First-principles data

(2×1)-reconstructed Si(100) carrying one H on every dimer atom, etch step (*Ge)2(*GeH)SiF + HF(g) → (*Ge)2SiF2 + *GeH2 (HF breaking the Si-Ge dimer bond; Ge in place of three of the site's Si neighbours), simulation cell with a 1.18 nm² cross-section parallel to the surface / r2SCAN+rVV10 / interatomic Si-F distance in the activated complex (bond made by the reaction) 2.05 Å / interatomic Ge-H distance in the activated complex (bond made by the reaction) 2.07 Å / r(F-H) at the TS, bond broken 1.00 Å / r(Si-Ge) at the TS, bond broken 2.96 Å / lower bound on the imaginary-mode wavenumber of the transition state 273 cm⁻¹